With r²SCAN, we obtain for Na2AgRhO4 (No. 10) a net magnetization of 0.00 μB/atom.